{"formula": "Ru(0001)-(2×2) with 0.25 ML of O in hcp sites", "case": "surface O atom (bonded to Ru, and to C of the adsorbate; 1.0 Å above the adsorbate-free surface's top heavy atom) beside intact adsorbed 1,3-dimethylimidazol-2-ylidene, coverage 0.99 × 10¹⁴ cm⁻²", "xc": "r2SCAN+rVV10", "remark": "a bond of the surface opens", "O-Ru bond distance [Å]": 2.25, "O–C bond length to the adsorbate [Å]": 1.25}